crystal; system; functional; remark; optical effective mass along c (undoped host with as many electrons in rigid bands) [m_e]; optical effective mass perpendicular to c (undoped host with as many electrons in rigid bands) [m_e]
Zn2SnO4 (P4122) doped to 1.5×10²¹ cm⁻³ with Al on the Zn sublattice (6.25% of sites); uncharged dopants in a regular array, each next to 6 oxygen atoms, r2SCAN lattice as before doping, point symmetry 2 at the dopant, SOC ignored; TASK on r2SCAN geometries; the same calculation in HSE06 missed its lab check; 0.482; 0.489